crystal & space group & functional & mean atomic volume [Å^3/atom] \\
\hline
BaSr₃Zr₄O₁₂ & Pm & SevenNet-l3i5 (machine-learned potential) & 14.6 \\